With r²SCAN, we obtain for a Ga atom (bonded to 5 O; 3.65 Å from the defect) at an O vacancy (charge 0; the missing O was bonded to 3 Ga and 1 Zn; nearest metals Ga at 1.6 Å, Ga at 1.8 Å, Ga at 2.1 Å, Zn at 2.7 Å and Ga at 3.5 Å) in amorphous ternary oxide containing gallium and zinc in a mole ratio of 5 to 1 (remark: such values missed their lab check; a learned potential made the glass) a quadrupole interaction constant C_Q of the ⁷¹Ga nucleus of 14.7 MHz and an electric field gradient asymmetry parameter of 0.85.
Calculations on a Ga atom (bonded to 6 O at 1.87 to 2.25 Å) in amorphous ternary oxide containing indium and gallium in a mole ratio of 1 to 2 (defect-free, quenched sample 6) with HSE06 on r²SCAN geometries (remark: such values missed their lab check; a learned potential made the glass) yield a quadrupole interaction constant C_Q of the ⁷¹Ga nucleus of -28.7 MHz.
Calculations on a Ga atom (bonded to 4 O; 3.03 Å from the defect) at an O vacancy holding two H (charge +2; as one H on metal and a hydroxyl; the missing O was bonded to 1 In and 2 Ga; nearest metals Ga at 1.8 Å, Ga at 1.9 Å, In at 2.3 Å, Ga at 3.1 Å and Ga at 3.3 Å) in amorphous ternary oxide containing indium and gallium in a mole ratio of 1 to 5 with LAK on r²SCAN geometries (remark: such values missed their lab check; a learned potential made the glass; the sign means little, as η is near 1) yield a quadrupole interaction constant C_Q of the ⁷¹Ga nucleus of -18.2 MHz.
With HSE06 on r²SCAN geometries, we obtain for a Ga atom (bonded to 4 O; 2.32 Å from the defect) at interstitial H (charge +1; as a hydroxyl; nearest metals Ga at 2.3 Å, Ga at 2.6 Å, In at 2.7 Å, Zn at 3.0 Å and Ga at 3.2 Å) in amorphous In-Ga-Zn-O (In:Ga:Zn = 1:4:1) (remark: such values missed their lab check; a learned potential made the glass) a quadrupole interaction constant C_Q of the ⁷¹Ga nucleus of -11.0 MHz.